Simulation summary

Q: What does r²SCAN+rVV10 give for tetragonal CuCrTiS4 (space group #91)?
A: The energy of formation is -1.16 eV/atom.

Task: estimate the r2SCAN result for tetragonal CoPtSn4 (space group #123).
Answer: energy of formation -0.20 eV/atom

Task: estimate the r2SCAN result for Fe7Te6 (space group Cmm2).
Answer: energy of formation -0.10 eV/atom

Task: estimate the r2SCAN result for tetragonal HgCd2ZnSe4 (space group #121).
Answer: energy of formation -0.65 eV/atom

Q: What does r2SCAN give for cubic PrH2?
A: The energy of formation is -0.72 eV/atom.
Experiment gives it a formation enthalpy of -0.72 eV/atom (from dissociation pressures).

Q: What does r2SCAN give for tetragonal Fe3Ag3Zn2 (space group #123)?
A: The energy of formation is 0.02 eV/atom.

Q: What does r²SCAN+rVV10 give for rhombohedral Hf4AsN4Br2 (space group #166)?
A: The energy of formation is -1.77 eV/atom.

Task: estimate the revTPSS result for cubic Ta2NbRh (space group #225).
Answer: energy of formation -0.27 eV/atom

Q: What does r²SCAN+rVV10 give for Pb12Bi2Se15 (space group Cmcm)?
A: The energy of formation is -0.62 eV/atom.

Task: estimate the r2SCAN result for orthorhombic Cs3CdBiTe (space group #26).
Answer: energy of formation -0.78 eV/atom

Task: estimate the r2SCAN result for Cs2BaHgSiTe5 (space group Pnma).
Answer: energy of formation -0.94 eV/atom

Q: What does r2SCAN give for cubic Y4BS3 (space group #221)?
A: The energy of formation is -1.84 eV/atom.